[DFT (r2SCAN)] molybdenum dinitride in P-6m2, Al_i defect (remark: may include the filling of a band): insertion voltage V_ins (one Al atom added) = -1.25 V
[DFT (r2SCAN)] chromium dinitride in P63/mmc, Al_i defect (remark: may include the filling of a band): insertion voltage V_ins (one Al atom added) = -1.82 V